Simulation summary

formula & space group & functional & remark & heat of formation [eV per atom] \\
\hline
La2ScAlO6 & P-6m2 & DFT-PBE & - & -3.22 \\
Nb2CP & P3m1 & WC & doubtful: it includes the strain energy of another functional's geometry & -0.10 \\
Al4Te & P42/nmc & PET-OMat-S (machine-learned potential) & - & 0.22 \\
GePSe3 & P21/c & DFT-PBEsol & doubtful: it includes the strain energy of another functional's geometry & -0.12 \\
cubic potassium germanium iodide & - & PET-MAD-S 1.6 (machine-learned potential) & - & -0.96 \\
InAl3O6 & R3 & SevenNet-0 (machine-learned potential) & - & -2.62 \\
CdMgTe2 & P-6m2 & DFT (LDA) & doubtful: it includes the strain energy of another functional's geometry & -0.34 \\
V3AlC2 & P63/mmc & DFT (LDA) & doubtful: it includes the strain energy of another functional's geometry & -0.59 \\